Computed values

## Cs2AgLuBr6 [Fm-3m]
PBEsol, harmonic results
lowest cell-doubling zone-boundary phonon frequency from PBEsol (imaginary frequencies given as negative): -5 1/cm
PBEsol maximum zone-center phonon frequency without the nonanalytic term: 187 1/cm
ω_max (PBEsol phonons): 198 1/cm
GGA-PBEsol frequency of the leading phonon instability (negative, 0 if absent): -10 1/cm
PBEsol frequency of the lowest zone-center optical mode (imaginary given as negative): -10 1/cm
octahedral tilt mode frequency (PBEsol, negative if imaginary): -10 1/cm